Computed values

Task: estimate the DFT-r2SCAN result for a germanium-on-cobalt substitution in CsCl-type CoFe (sublattice concentration 1/16).
Answer: substitutional energy 1.22 eV

Q: What does DFT (LDA) give for the (11-20) surface of Li₂TiN₂ (space group No. 164) (7.6-Å-thick slab) (remark: doubtful: it includes the strain energy of another functional's geometry)?
A: The specific surface energy is 2.03 J/m2.

Q: What does DFT-HSE06 give for the neutral oxygen interstitial in CaLa₂SbN (space group No. 123) (simulation box of 30 atoms)?
A: The DOS within ~0.4 eV of E_F is 0.491 states/eV per atom.

Task: estimate the vdW-DF-cx result for a manganese-on-lead substitution (3-fold site) in red lead (Pb₃O₄) (sublattice concentration 1/12) (remark: doubtful: the moment doesn't fit the electron count, so bands are partly filled on this k-mesh).
Answer: net μ_spin per cell 3.226 Bohr magnetons and largest local magnetic moment (spin contribution) 3.394 Bohr magnetons

Q: What does HISS give for the (001) surface of Pt2Ag3 (space group I4/mmm) (10.3 Å film) (remark: doubtful: it includes the strain energy of another functional's geometry)?
A: The specific surface energy is 0.91 J/m2.

Q: What does r2SCAN+rVV10 give for the (110) surface of MoCu (space group No. 123) (5.4-Å-thick slab)?
A: The electron work function is 4.30 eV.

Task: estimate the DFT-r2SCAN result for a zinc-on-aluminum substitution in ScIn₂AlN₄ (space group No. 10) (sublattice concentration 1/4).
Answer: theoretical largest energy gap near the Fermi level 1.500 eV and theoretical HOMO-LUMO gap 0.000 eV

Q: What does DFT-PBEsol give for Ti substituting for Hf in HfPt3Pd4 (space group C2/m) (1 in 4) (remark: doubtful: it relaxed to a cell whose proportions differ from the given one's by over 8%)?
A: The substitutional energy is 0.75 eV.